Calculated properties

Compound; Space group; Case; Method; Electron affinity [eV]
β-OsP4; P-1; (001) surface, 18.7 Å film; r2SCAN; 4.66